Calculated properties

CuAu-ordered AlGaAs2 / DFT-PBE / calculated widest band gap in the vicinity of the Fermi level: 0.900 eV / calculated energy separation between the highest filled and lowest empty states: 0.900 eV